dysprosium silver fluoride DyAg5F8 (I-4, tetragonal); HSE06 (remark: 4f levels left out); theoretical band gap 2.56 eV